Computed values

A two-dimensional structure of ordered FeSe0.5S0.5 was studied in LDA, where its work function equals 4.51 eV.
The (11-20) surface of HfWN2 in P-6m2 (8.8 Å film) was studied in GGA-PBE, where its work function equals 4.21 eV.
W3VSi8 (010) in Immm, #71 (slab thickness = 11.8 Å) was studied in r²SCAN+rVV10, where its work function equals 4.62 eV.
A thin film exposing the (100) face of MoW2Si6 (t_film ≈ 12 Å, surface ∥ parent {112}_tet, As replacing the outermost Si) was studied in RPBE, where its work function equals 4.33 eV.
Within GGA-PBEsol, AuLaSb2 (100) in P4/nmm, #129 (slab thickness = 8.8 Å) is found to have a work function of 3.61 eV.
SnFe3 (110) in Fm-3m, #225 (slab thickness = 4.2 Å) was studied in GGA-PBEsol, where its work function equals 4.65 eV.
Ni2CoSi6 (11-20) in P-3m1, #164 (slab thickness = 3.8 Å) was studied in GGA-PBE, where its work function equals 4.60 eV.
The (001) surface of rammelsbergite (NiAs2) in Pnnm (7.1 Å film) was studied in r²SCAN, where its work function equals 5.00 eV.
The (100) surface of AuIn2 in P4/nmm (8.9 Å film) was studied in GGA-PBEsol, where its work function equals 4.18 eV.
Within GGA-PBE, the (010) surface of TiNbAl6 in C2/m (9.6 Å film) is found to have a work function of 4.35 eV.
Within GGA-PBE, 3R-CuLaO2 (10-10) (slab thickness = 7.8 Å) is found to have a work function of 3.75 eV.
Al2YN3 (100) in P21/m, #11 (slab thickness = 5.6 Å) was studied in r²SCAN, where its work function equals 2.92 eV.
Within optB88-vdW, ReSb4 (010) in P-1, #2 (slab thickness = 6.5 Å) is found to have a work function of 4.37 eV.
Within GGA-PBEsol, a two-dimensional structure of Hf3SSe2Te3 is found to have a work function of 4.76 eV.
Within rev-vdW-DF2, MoW2Ge2Si4 (100) in Fmm2, #42 (slab thickness = 4.6 Å) is found to have a work function of 4.88 eV.
Within PBE+D3(BJ), orthorhombic Cu2GeSe3 (100) in Imm2, #44 (slab thickness = 6.1 Å) is found to have a work function of 5.07 eV.